Computed values

According to r2SCAN+rVV10, BiGaIn3 (space group P21/m, no. 11) has a number of electrons in occupied 5s states per In atom of 1.3, an occupied In 5s band center relative to the Fermi level of -4.71 eV, a number of electrons in occupied 5p states per In atom of 1.7, a number of electrons in occupied 4s states per Ga atom of 1.2, an occupied Ga 4s band center relative to the Fermi level of -5.78 eV and a number of electrons in occupied 4p states per Ga atom of 2.0. According to DFT (r2SCAN), Ni3Y2 (space group Immm, no. 71) has a number of electrons in occupied 4d states per Y atom of 2.2, an occupied Y 4d band center relative to the Fermi level of -2.30 eV, a number of electrons in occupied 3d states per Ni atom of 8.9 and an occupied Ni 3d band center relative to the Fermi level of -1.90 eV. According to r2SCAN+rVV10, C14H8Mn2N2O10 (space group P21/c) has a number of electrons in occupied 2p states per C atom of 2.2, a centroid of the occupied C 2p PDOS (E_VBM = 0) of -6.27 eV, a number of electrons in occupied 2p states per O atom of 4.8 and a centroid of the occupied O 2p PDOS (E_VBM = 0) of -4.77 eV. According to r2SCAN+rVV10, Ga2InBa2Sb4 (space group C2/m, no. 12) has a number of electrons in occupied 5p states per Ba atom of 6.0, an occupied Ba 5p band center relative to the Fermi level of -14.19 eV, a number of electrons in occupied 5s states per In atom of 1.5, an occupied In 5s band center relative to the Fermi level of -4.47 eV, a number of electrons in occupied 5p states per In atom of 1.7 and a number of electrons in occupied 4s states per Ga atom of 1.3. At the r2SCAN+U+rVV10 level, C2H14F4N2O2V (space group P-1) shows a number of electrons in occupied 2p states per C atom of 3.1, a centroid of the occupied C 2p PDOS (E_VBM = 0) of -6.00 eV, a number of electrons in occupied 2p states per O atom of 4.8, a centroid of the occupied O 2p PDOS (E_VBM = 0) of -3.88 eV, a number of electrons in occupied 2p states per F atom of 5.6 and a centroid of the occupied F 2p PDOS (E_VBM = 0) of -4.37 eV. According to DFT (r2SCAN), sodium tetrathiosilicate (Na4SiS4) (space group P-421c, no. 114) has a number of electrons in occupied 3p states per Si atom of 2.2, a number of electrons in occupied 3p states per S atom of 5.0 and a centroid of the occupied S 3p PDOS (E_VBM = 0) of -1.62 eV. At the DFT (r2SCAN) level, GaNi2Ba (space group R-3m, no. 166) shows a number of electrons in occupied 5p states per Ba atom of 6.0, an occupied Ba 5p band center relative to the Fermi level of -13.92 eV, a number of electrons in occupied 3d states per Ni atom of 9.0, an occupied Ni 3d band center relative to the Fermi level of -1.75 eV, a number of electrons in occupied 4s states per Ga atom of 1.4 and an occupied Ga 4s band center relative to the Fermi level of -6.93 eV. According to DFT (r2SCAN), Pd6AlBi (space group P4/mmm) has a number of electrons in occupied 4d states per Pd atom of 9.3, an occupied Pd 4d band center relative to the Fermi level of -2.76 eV, a number of electrons in occupied 3p states per Al atom of 1.9, an occupied Al 3p band center relative to the Fermi level of -3.96 eV, a number of electrons in occupied 6s states per Bi atom of 1.7 and an occupied Bi 6s band center relative to the Fermi level of -11.22 eV. According to DFT (r2SCAN), KDyC2O6 (space group C2/c, no. 15) has a number of electrons in occupied 2p states per O atom of 4.8 and a centroid of the occupied O 2p PDOS (E_VBM = 0) of -3.10 eV. According to DFT (r2SCAN), Sb2O8STe (space group P-1, no. 2) has a number of electrons in occupied 5s states per Sb atom of 1.6, a centroid of the occupied Sb 5s PDOS (E_VBM = 0) of -5.81 eV, a number of electrons in occupied 5p states per Sb atom of 1.5, a centroid of the occupied Sb 5p PDOS (E_VBM = 0) of -3.66 eV, a number of electrons in occupied 5s states per Te atom of 1.4 and a centroid of the occupied Te 5s PDOS (E_VBM = 0) of -8.31 eV. According to DFT (r2SCAN), La6C2NS3 (space group C2/m, no. 12) has a number of electrons in occupied 5d states per La atom of 1.7, an occupied La 5d band center relative to the Fermi level of -2.47 eV, a number of electrons in occupied 4f states per La atom of 0.2, an occupied La 4f band center relative to the Fermi level of -2.13 eV, a number of electrons in occupied 2p states per C atom of 3.2 and an occupied C 2p band center relative to the Fermi level of -1.21 eV. At the DFT (r2SCAN) level, KTlH2F4 (space group I422, no. 97) shows a number of electrons in occupied 3p states per K atom of 6.0, a centroid of the occupied K 3p PDOS (E_VBM = 0) of -11.60 eV, a number of electrons in occupied 6s states per Tl atom of 1.9, a centroid of the occupied Tl 6s PDOS (E_VBM = 0) of -2.27 eV, a number of electrons in occupied 6p states per Tl atom of 0.4 and a centroid of the occupied Tl 6p PDOS (E_VBM = 0) of -3.53 eV. At the r2SCAN+rVV10 level, germanium(II) iodide (GeI2) (space group P63mc, no. 186) shows a number of electrons in occupied 4s states per Ge atom of 2.0, a centroid of the occupied Ge 4s PDOS (E_VBM = 0) of -6.55 eV, a number of electrons in occupied 4p states per Ge atom of 1.9, a number of electrons in occupied 5p states per I atom of 5.1 and a centroid of the occupied I 5p PDOS (E_VBM = 0) of -2.12 eV. According to DFT (r2SCAN), InAg14Cu (space group Amm2, no. 38) has a number of electrons in occupied 3d states per Cu atom of 9.8, an occupied Cu 3d band center relative to the Fermi level of -2.63 eV, a number of electrons in occupied 4d states per Ag atom of 9.9, an occupied Ag 4d band center relative to the Fermi level of -4.86 eV, a number of electrons in occupied 5s states per In atom of 1.4 and an occupied In 5s band center relative to the Fermi level of -6.16 eV. According to r2SCAN+rVV10, SnPbK2Sb2 (space group P3m1, no. 156) has a number of electrons in occupied 5s states per Sn atom of 1.8, a centroid of the occupied Sn 5s PDOS (E_VBM = 0) of -6.92 eV, a number of electrons in occupied 5p states per Sn atom of 2.4, a centroid of the occupied Sn 5p PDOS (E_VBM = 0) of -2.85 eV, a number of electrons in occupied 5s states per Sb atom of 1.7 and a centroid of the occupied Sb 5s PDOS (E_VBM = 0) of -9.19 eV. At the r2SCAN+U level, NpZnPb2O6 (space group P21/c, no. 14) shows a number of electrons in occupied 6s states per Pb atom of 1.9, a centroid of the occupied Pb 6s PDOS (E_VBM = 0) of -5.78 eV, a number of electrons in occupied 6p states per Pb atom of 0.8, a centroid of the occupied Pb 6p PDOS (E_VBM = 0) of -3.40 eV, a number of electrons in occupied 3d states per Zn atom of 9.9 and a centroid of the occupied Zn 3d PDOS (E_VBM = 0) of -4.89 eV. According to r2SCAN+rVV10, C9H10AsNO4 (space group P-1) has a number of electrons in occupied 2p states per C atom of 2.8, a centroid of the occupied C 2p PDOS (E_VBM = 0) of -4.62 eV, a number of electrons in occupied 1s states per H atom of 0.6, a centroid of the occupied H 1s PDOS (E_VBM = 0) of -5.99 eV, a number of electrons in occupied 4s states per As atom of 0.7 and a centroid of the occupied As 4s PDOS (E_VBM = 0) of -10.17 eV. According to DFT (r2SCAN), AgPd12Hf3 (space group P4/mmm, no. 123) has a number of electrons in occupied 5d states per Hf atom of 2.7, an occupied Hf 5d band center relative to the Fermi level of -3.25 eV, a number of electrons in occupied 4d states per Pd atom of 9.3, an occupied Pd 4d band center relative to the Fermi level of -2.94 eV, a number of electrons in occupied 4d states per Ag atom of 9.8 and an occupied Ag 4d band center relative to the Fermi level of -4.11 eV. According to r2SCAN+rVV10, C16H14Cl3N3O (space group P-1, no. 2) has a number of electrons in occupied 2p states per C atom of 2.7, a centroid of the occupied C 2p PDOS (E_VBM = 0) of -5.30 eV, a number of electrons in occupied 1s states per H atom of 0.6, a centroid of the occupied H 1s PDOS (E_VBM = 0) of -6.50 eV, a number of electrons in occupied 2p states per O atom of 5.0 and a centroid of the occupied O 2p PDOS (E_VBM = 0) of -4.36 eV. According to r2SCAN+U, Fe3B7O13F (space group R3c, no. 161) has a number of electrons in occupied 2p states per F atom of 5.7 and a centroid of the occupied F 2p PDOS (E_VBM = 0) of -5.44 eV. At the DFT (r2SCAN) level, Cu2RhMn (space group P4/mmm, no. 123) shows a number of electrons in occupied 3d states per Mn atom of 5.5, an occupied Mn 3d band center relative to the Fermi level of -3.03 eV, a number of electrons in occupied 4d states per Rh atom of 8.6, an occupied Rh 4d band center relative to the Fermi level of -2.39 eV, a number of electrons in occupied 3d states per Cu atom of 9.7 and an occupied Cu 3d band center relative to the Fermi level of -2.86 eV. According to DFT (r2SCAN), TiNb2B2 (space group P4/mbm) has a number of electrons in occupied 3d states per Ti atom of 2.8, an occupied Ti 3d band center relative to the Fermi level of -1.39 eV, a number of electrons in occupied 4d states per Nb atom of 4.2, an occupied Nb 4d band center relative to the Fermi level of -2.26 eV, a number of electrons in occupied 2p states per B atom of 2.5 and an occupied B 2p band center relative to the Fermi level of -3.05 eV. According to DFT (r2SCAN), FeAsSe (space group Pmn21) has a number of electrons in occupied 3d states per Fe atom of 6.9, an occupied Fe 3d band center relative to the Fermi level of -2.27 eV, a number of electrons in occupied 4s states per As atom of 1.7, an occupied As 4s band center relative to the Fermi level of -11.38 eV, a number of electrons in occupied 4p states per As atom of 3.4 and an occupied As 4p band center relative to the Fermi level of -3.94 eV. At the DFT (r2SCAN) level, RbK2CuF6 (space group P21/c) shows a number of electrons in occupied 2p states per F atom of 5.7 and a centroid of the occupied F 2p PDOS (E_VBM = 0) of -1.56 eV. At the r2SCAN+rVV10 level, Sb3Te2S8 (space group C2/m) shows a number of electrons in occupied 5s states per Sb atom of 1.9, an occupied Sb 5s band center relative to the Fermi level of -9.04 eV, a number of electrons in occupied 5p states per Sb atom of 2.4, a number of electrons in occupied 5s states per Te atom of 1.9, an occupied Te 5s band center relative to the Fermi level of -12.56 eV and a number of electrons in occupied 5p states per Te atom of 3.2. At the DFT (r2SCAN) level, SnB5O7F3 (space group Cmc21) shows a number of electrons in occupied 2p states per O atom of 4.9, a centroid of the occupied O 2p PDOS (E_VBM = 0) of -4.16 eV, a number of electrons in occupied 2p states per F atom of 5.5 and a centroid of the occupied F 2p PDOS (E_VBM = 0) of -4.54 eV. At the DFT (r2SCAN) level, CoNiAs2 (space group P-3m1) shows a number of electrons in occupied 4p states per As atom of 3.6 and an occupied As 4p band center relative to the Fermi level of -4.45 eV. According to DFT (r2SCAN), TaRh6Sn (space group P4/mmm) has a number of electrons in occupied 5d states per Ta atom of 3.7, an occupied Ta 5d band center relative to the Fermi level of -3.22 eV, a number of electrons in occupied 4d states per Rh atom of 8.2, an occupied Rh 4d band center relative to the Fermi level of -2.75 eV, a number of electrons in occupied 5s states per Sn atom of 1.4 and an occupied Sn 5s band center relative to the Fermi level of -8.00 eV. According to DFT (r2SCAN), Ba2Eu2ZnPtO8 (space group Pnma) has a number of electrons in occupied 5p states per Ba atom of 5.9, a centroid of the occupied Ba 5p PDOS (E_VBM = 0) of -11.47 eV, a number of electrons in occupied 5d states per Eu atom of 1.3, a centroid of the occupied Eu 5d PDOS (E_VBM = 0) of -3.24 eV, a number of electrons in occupied 4f states per Eu atom of 6.2 and a centroid of the occupied Eu 4f PDOS (E_VBM = 0) of -1.20 eV. At the DFT (r2SCAN) level, ordered RhSb0.5As0.5 (space group Pmc21, no. 26) shows a number of electrons in occupied 4d states per Rh atom of 8.4, an occupied Rh 4d band center relative to the Fermi level of -3.14 eV, a number of electrons in occupied 5s states per Sb atom of 1.6, an occupied Sb 5s band center relative to the Fermi level of -10.48 eV, a number of electrons in occupied 5p states per Sb atom of 3.1 and an occupied Sb 5p band center relative to the Fermi level of -4.51 eV. According to DFT (r2SCAN), NiTi6Ge2 (space group P-62m, no. 189) has a number of electrons in occupied 4p states per Ge atom of 3.3 and an occupied Ge 4p band center relative to the Fermi level of -3.00 eV. At the r2SCAN+U level, AuCoRb2O4 (space group Amm2, no. 38) shows a number of electrons in occupied 2p states per O atom of 5.0 and a centroid of the occupied O 2p PDOS (E_VBM = 0) of -2.25 eV.